1. monoclinic Ca2Ge3O8 in C2/m, monoclinic: HLE17 computed minimum direct band gap 4.301 eV
2. monoclinic Hf4S5Te3 in Pm, monoclinic, uniaxial [100] strain of +1.6%, laterally clamped: HISS+SOC (remark: doubtful) computed minimum direct band gap 0.622 eV
3. tetragonal Ba2Rb2AsSb in P4mm, tetragonal: rSCAN computed minimum direct band gap 1.075 eV
4. Rb4AuBr3 in Cmmm, on the lattice of Cs4AuBr3: HSE06 computed minimum direct band gap 3.804 eV
5. tetragonal LiKO in I4/mmm, tetragonal: r²SCAN computed minimum direct band gap 1.964 eV
6. rhombohedral PbB2HfSe6 in R-3, rhombohedral: r2SCAN+rVV10 computed minimum direct band gap 1.446 eV
7. beta-Si3N4 in P63/m, hexagonal: r2SCAN+D4 computed minimum direct band gap 5.220 eV [measured: Si3N4 (γ, spinel, Fd-3m): band gap = 5.05 eV]
8. hexagonal LuCsO2 in P63/mmc, hexagonal: rMS-RPBEl computed minimum direct band gap 3.217 eV
9. chalcopyrite InCuS2 in I-42d, tetragonal, (001) plane strained biaxially by -3%: HSE06 computed minimum direct band gap 1.191 eV [measured: unstrained InCuS2 (tetragonal, I-42d): band gap = 1.5 eV (direct)]
10. hexagonal BaAs in P-6m2, hexagonal: B3LYP computed minimum direct band gap 2.050 eV
11. trigonal Cd6SSeTe4 in P3m1, trigonal: PBEsol computed minimum direct band gap 0.213 eV
12. orthorhombic Al3InPAs3 in Pmm2, orthorhombic, under an applied pressure of 4 GPa: evGW@r2SCAN computed minimum direct band gap 2.166 eV
13. rhombohedral Zr3SeS5 in R3, rhombohedral: DD-RSH-CAM computed minimum direct band gap 2.294 eV
14. monoclinic CdKCsO2 in C2/m, monoclinic: HSE06 computed minimum direct band gap 2.579 eV
15. Y2Ge2O7 in C2/m, +2% biaxial strain in the (001) plane, other dimensions held: GW (G₀W₀@r2SCAN) computed minimum direct band gap 6.238 eV
16. tetragonal TaRb2CsTe4 in I-42m, tetragonal: GW (G₀W₀@PBEsol) computed minimum direct band gap 2.635 eV
17. tetragonal Al2GaP3 in I-4m2, tetragonal, (001) plane strained biaxially by +2%: DD-r2SCANH computed minimum direct band gap 2.420 eV
18. rhombohedral Al4C3, -1.5% uniaxial deformation along [1-100]: optB88-vdW computed minimum direct band gap 2.115 eV
19. monoclinic NbTaBaO6 in Cm, monoclinic, +0.75% uniaxial deformation along [001]: RS-DDH computed minimum direct band gap 6.183 eV
20. monoclinic Ag2CO3 in P21/m, monoclinic: LDA computed minimum direct band gap 1.187 eV
21. Cd4Hg2S3TeSe2 in Cm: HSE06 computed minimum direct band gap 0.724 eV
22. tetragonal In5ScN6 in P-4m2, tetragonal: SCAN computed minimum direct band gap 0.421 eV
23. monoclinic BiInO4 in P2/c, monoclinic: SOGGA11 computed minimum direct band gap 0.339 eV
24. monoclinic W4SeTe7 in Cm, monoclinic: HSE12s computed minimum direct band gap 1.181 eV